When O6SbV2Y in No. 146 is calculated with PBE+U, the ΔE_f is -2.56 eV/atom.
When NbN in Fm-3m is calculated with PBEsol, the ΔE_f is -1.21 eV/atom. When NbN (phase not stated) is measured, the formation enthalpy is -1.28 eV/atom (298 K).
We ran WC on BaF2HfO2 in No. 160 and found that its ΔE_f is -3.62 eV/atom.
When KTiPCl in R3m is calculated with MACE-MPA-0 (machine-learned potential), the ΔE_f is -1.05 eV/atom.
We ran r²SCAN on AgFSeSr in No. 129 (remark: doubtful: it includes the strain energy of another functional's geometry) and found that its ΔE_f is -2.25 eV/atom.
We ran LDA on Ge2PbSi in No. 156 and found that its ΔE_f is 0.22 eV/atom.
We ran PBE on MgZn7Se8 in Pm (remark: doubtful: it includes the strain energy of another functional's geometry) and found that its ΔE_f is -0.76 eV/atom.
We ran PBE on Ba2ZrSnO6 (barium zirconium tin oxide) in No. 123 and found that its ΔE_f is -2.71 eV/atom.